{"formula": "saddle point for gas-phase formation of SiH2ClSiHI2 from SiH2I2 and SiHCl by insertion", "case": "singlet-state reaction", "xc": "ωB97X-D3(BJ)", "Si-H distance (breaking bond) [Å]": 1.62, "Si-H Mayer bond order (breaking bond)": 0.53, "Si-Si distance (forming bond) [Å]": 2.43, "Si-Si Mayer bond order (forming bond)": 0.66, "Si-H distance (forming bond) [Å]": 1.79, "Si-H Mayer bond order (forming bond)": 0.40}
{"formula": "amorphous In-Ga-Zn oxide (In:Ga:Zn = 1:3:2)", "case": "O atom (bonded to 1 In, 1 Ga and 1 Zn; 3.22 Å from the defect) at an O vacancy (charge 0; the missing O was bonded to 2 In and 1 Ga; nearest metals In at 1.3 Å, In at 1.8 Å, Ga at 2.9 Å, Zn at 3.3 Å and Zn at 3.5 Å)", "xc": "r2SCAN meta-GGA", "remark": "not checked against measurements; a learned potential made the glass; with the core hole its sign may differ", "initial-state O 1s binding-energy shift (relative to its element's mean in the defect-free film) [eV]": -0.53, "initial-state O 1s binding-energy shift (relative to the same atom without the defect) [eV]": 0.04}
{"formula": "an As dangling bond (backed by three Ga) near the interface of HfO2 on GaAs(110)", "case": "1.2 Å into the GaAs from interface 2, the lower (110) face of GaAs against HfO2, total charge 0, reaction: As• + H2O → As-OH + H", "xc": "r2SCAN meta-GGA", "remark": "one path at one site in one model; the released atom ends up bonded, not free; an end point may not be fully relaxed; the end is hardly a minimum; the climb out of an intermediate well exceeds this barrier; more than one step, with one saddle converged; not checked against measurements", "reverse barrier [eV]": 0.00}
{"formula": "clean (110) facet of NiAl", "case": "ordered monolayer of the phosphonic acid C11H25O4P (R-PO(OH)2 → RPO3H* + ½ H2, R = 11-hydroxyundecyl)", "xc": "r2SCAN+rVV10 on rev-vdW-DF2 geometries", "remark": "not checked against measurements; a small difference, which magnifies errors", "reaction energy per added molecule (on going from 3.46 to 4.33 per nm², negative if favourable) [eV]": -3.9}
{"formula": "alpha-quartz SiO2", "case": "Zr-on-Si substitution adjacent to an Al-on-Si substitution (ZrSi–AlSi), spin magnetic moments of 1 and 0 μB in charge states 0 and -1, respectively", "xc": "r2SCAN meta-GGA", "remark": "the pair isn't bound at some charges; this method missed its lab check", "transition level above valence band (0/-1) [eV]": 0.95, "transition level below conduction band (0/-1) [eV]": 5.66}
{"formula": "Ga-Zn-O in the amorphous phase (Ga:Zn at. ratio 1:2)", "case": "Zn atom (bonded to 4 O; 3.27 Å from the defect) at an O vacancy holding two H (charge 0; as two H on metals; the missing O was bonded to 1 Ga and 3 Zn; nearest metals Ga at 1.8 Å, Zn at 2.1 Å, Zn at 2.2 Å, Zn at 3.1 Å and Zn at 3.2 Å)", "xc": "r2SCAN meta-GGA", "remark": "such values missed their lab check; a learned potential made the glass; includes a lasting rearrangement of the glass", "quadrupole coupling C_Q of ⁶⁷Zn [MHz]": -19.0, "field-gradient asymmetry η": 0.76}
{"formula": "the gas-phase ligand exchange SiH3I + BH3 → SiH4 + BH2I", "xc": "CCSD(T)//ωB97X-D3(BJ)", "remark": "not checked against measurements", "reaction enthalpy at 298 K [kJ/mol]": -1.4}
{"formula": "wurtzite GaN", "sg": "P63mc", "case": "Mn on Ga's site next to a vacancy of N, charge 0, spin 5/2, about Cs symmetry, nucleus: Mn with 3 N at 2.06 Å, part of the defect and with the most spin", "xc": "r2SCAN on HSE06 geometries", "remark": "not checked against measurements", "quadrupole coupling eQVzz/h of ⁵⁵Mn [MHz]": 56.6}
{"formula": "individual Ta adatom at the Al(111) B-step with triangular microfacets", "xc": "DFT (PBEsol)", "remark": "the adatom is metastable, as it's lower once it enters or rearranges the surface; the adatom is partly embedded, or the surface buckles under it", "energy at the step's foot relative to the terrace [eV]": -1.669}
{"formula": "In-Ga-Zn oxide (amorphous, 2:1:3 metal atomic ratio)", "case": "Ga atom (bonded to 4 O; 2.97 Å from the defect) at an O vacancy (charge +2; the missing O was bonded to 1 Ga and 3 Zn; nearest metals Zn at 2.3 Å, Zn at 2.4 Å, Zn at 2.6 Å, Ga at 3.0 Å and Zn at 3.4 Å)", "xc": "r2SCAN meta-GGA", "remark": "such values missed their lab check; a learned potential made the glass", "quadrupole coupling C_Q of ⁷¹Ga [MHz]": 15.1, "field-gradient asymmetry η": 0.69}
{"formula": "one additional O atom incorporated in an amorphous Cu50Ta50 matrix", "case": "in one cell, at the highest saddle of the easiest endless path, with nearby atoms Ta 2.00, Ta 2.01, Ta 2.04, Ta 2.13 Å away, without zero-point energy", "xc": "RPBE on rescaled r2SCAN geometries", "remark": "not checked against measurements; for H in metallic glasses such barriers are mostly above the measured ones; a learned potential made the glass", "activation energy of permeation (per atom, from triplet O2 gas) [eV]": -1.97, "activation energy of diffusion [eV]": 1.45}
{"formula": "oxygen vacancy near the Al2O3/In0.5Ga0.5As(110) interface", "case": "4.2 Å into the amorphous Al2O3 from interface 2, the lower (110) face of In0.5Ga0.5As against Al2O3, at a site bonded to 3 Al", "xc": "HSE06 hybrid DFT", "remark": "one site in one model; one charge is only metastable; includes a wider rearrangement of the stack; a lower structure may be missing; this method missed its lab check; includes rebonding", "mass-weighted displacement ΔQ between the charge states (+2/+1) [amu^½ Å]": 19.8}